First-principles data

compound & space group & theory & hyperbolic window width [eV] & mean ε2 over 800–2500 nm (interband only, no Drude term) \\
\hline
Cu2 Ga5 La1 & Immm, No. 71 & DFT (r2SCAN) & 0.00 & 46 \\
Rh5 Zn2 Zr1 & I4/mmm, No. 139 & DFT (r2SCAN) & 0.00 & 51 \\
Co1 Fe1 Sc1 Si2 & I-4m2, No. 119 & DFT (r2SCAN) & 0.00 & 24 \\
Bi1 Ca1 Mg1 & I4/mmm, No. 139 & r2SCAN+rVV10 & 0.00 & 6.6 \\
Ag3 Te2 & Ibam, No. 72 & DFT (r2SCAN) & 0.62 & 13 \\
Y3Ni2Au & P4/mmm & DFT (r2SCAN) & 0.00 & 16 \\
Hf2ZrNbN & P4/mmm & DFT (r2SCAN) & 0.00 & 33 \\
Pt4 Sr3 Zn4 & Immm, No. 71 & DFT (r2SCAN) & 0.00 & 29 \\
Al1 Ga5 & I4/mcm, No. 140 & DFT (r2SCAN) & 0.00 & 98 \\
Sr2RhPdIn4 & Amm2 & DFT (r2SCAN) & 0.00 & 29 \\
Cu2 Sc1 Zn2 & I4/mmm, No. 139 & DFT (r2SCAN) & 0.00 & 30 \\
Mg7 Pd2 Zn2 & C2/m, No. 12 & DFT (r2SCAN) & 0.00 & 42 \\
Ti1 W2 & P-3m1, No. 164 & DFT (r2SCAN) & 0.00 & 41 \\
La6Cu5Au & Immm & DFT (r2SCAN) & 0.00 & 21 \\
YbAuIn2 & Cmcm & DFT (r2SCAN) & 0.00 & 40 \\
ScZn3 & Cmcm & DFT (r2SCAN) & 0.00 & 36 \\
Au1 Ca2 Cu1 & P21/m, No. 11 & DFT (r2SCAN) & 0.00 & 25 \\
Bi1 S1 Y2 & R-3m, No. 166 & r2SCAN+rVV10 & 0.00 & 11 \\
In8 La1 & I4/mmm, No. 139 & DFT (r2SCAN) & 0.00 & 89 \\
La5B2O2N4 & C2/m & DFT (r2SCAN) & 0.00 & 14 \\
Nb6 Sn1 V1 & Cmmm, No. 65 & DFT (r2SCAN) & 0.00 & 60 \\
As1 Cu2 La2 O2 S1 & P4mm, No. 99 & DFT (r2SCAN) & 0.88 & 3.9 \\
In1 Mg2 Pd2 & Fdd2, No. 43 & DFT (r2SCAN) & 0.00 & 43 \\
Ag5 La2 Mg5 & Pmmm, No. 47 & DFT (r2SCAN) & 0.00 & 43 \\